Calculated properties

- bare β-Si₃N₄ (0001) surface, Si atom (bonded to 3 H and N; one of 3 alike) of intact adsorbed trisilylamine, coverage 0.67 per nm²: PBEsol ΔSCF on r²SCAN+rVV10 geometries (remark: its lab check passed, but had no case like this; the surface is metastable, as it has a lower form; at best metastable, as a reacted form is lower) E_B(Si 2p3/2) (adsorbate-free surface E_vac = 0, calibrated to one experimental line) 107.54 eV, Si 2p3/2 chemical shift referenced to the substrate's own Si 2p3/2 line 0.81 eV
- clean silicon (111) surface with its 2×2 adatom–rest-atom reconstruction, surface Si atom (bonded to 3 Si, and to Cl of the adsorbate; 0.2 Å above the adsorbate-free surface's top heavy atom) beside reacted SiH2Cl2 (split into ClH2Si (on Si) and Cl (on Si)), coverage 0.65 per nm²: PBEsol ΔSCF on r²SCAN+rVV10 geometries (remark: its lab check passed, but had no case like this; the real surface's full reconstruction is left out; other products may be lower) E_B(Si 2p3/2) (adsorbate-free surface E_vac = 0, calibrated to one experimental line) 105.15 eV, Si 2p3/2 chemical shift referenced to the substrate's own Si 2p3/2 line 0.92 eV
- Si₀.₅Ge₀.₅(100)-(2×1) with the dangling bond of every dimer atom saturated by one Cl, surface Si atom (bonded to Cl and Ge, and to 2 O of the adsorbate; 1.2 Å below the adsorbate-free surface's top heavy atom) beside reacted O3 (split into 2 × O (on Si) and O (on Ge and Si)), coverage 0.82 per nm²: HSE06 ΔSCF on r²SCAN+rVV10 geometries (remark: one random arrangement of the alloy; other products may be lower) E_B(Si 2p3/2) (adsorbate-free surface E_vac = 0, calibrated to one experimental line) 107.36 eV, Si 2p3/2 chemical shift referenced to the substrate's own Si 2p3/2 line 1.92 eV
- bare CoSi2(111), ending in a Si-Co-Si trilayer, surface Si atom (bonded to 3 Co and 3 Si, and to Sn of the adsorbate; 0.1 Å below the adsorbate-free surface's top heavy atom) beside intact adsorbed SnCl4, coverage 0.91 per nm²: r²SCAN ΔSCF on r²SCAN+rVV10 geometries (remark: its lab check passed, but had no case like this; partly dissociated, with a bond stretched by over 18%; at best metastable, as a reacted form is lower) binding energy of the Si 2p3/2 photoemission line (zero at the Fermi level, calibrated using one measured line) 99.15 eV, Si 2p3/2 chemical shift referenced to the substrate's own Si 2p3/2 line -0.24 eV, initial-state part of BE(Si 2p3/2) − BE(substrate Si 2p3/2) -0.13 eV, ΔBE_final(Si 2p3/2) vs. substrate peak -0.11 eV